CoCrSiB glass (atomic ratio Co:Cr:Si:B = 56:10:19:15) by r2SCAN meta-GGA (remark: a learned potential made the glass) -> density 7.277 g/cm³, mean coordination 11.9, mean bond length 2.438 Å, formation energy -0.0822 eV/atom